- monoclinic (P21/c) ZrO2 with Mg on 3.12% of the cation sites and Ta on 6.25% of the cation sites, stress-free, one quasi-random Zr29Ta2MgO64 cell: r2SCAN+rVV10 mean Born charge of tantalum 6.30 e, mean Born charge of zirconium 5.30 e, mean Born charge of magnesium 2.41 e, mean Born charge of oxygen -2.64 e
- monoclinic (P21/c) ZrO2 with Ta on 12.5% of the cation sites and compensating vacancies on 3.12% of the cation sites, stress-free, one quasi-random Zr27Ta4O64 cell: r2SCAN+rVV10 mean Born charge of tantalum 6.12 e, mean Born charge of zirconium 5.33 e, mean Born charge of oxygen -2.63 e
- tetragonal P42/nmc ZrO2 co-doped with Ta on 6.25% of cation sites and N on 3.12% of anion sites, stress-free, Zr30Ta2O62N2 SQS supercell, one configuration: r2SCAN+rVV10 mean Born charge of tantalum 5.94 e, mean Born charge of zirconium 5.46 e, mean Born charge of oxygen -2.73 e, mean Born charge of nitrogen -3.20 e
- Ta,N-codoped polar orthorhombic Hf0.5Zr0.5O2 (Pca2₁) with Ta on 6.25% of cation sites and N on 3.12% of anion sites, stress-free, Hf15Zr15Ta2O62N2 SQS supercell, one configuration: r2SCAN+rVV10 mean Born charge of tantalum 6.07 e, mean Born charge of hafnium 5.27 e, mean Born charge of zirconium 5.34 e, mean Born charge of oxygen -2.66 e, mean Born charge of nitrogen -3.23 e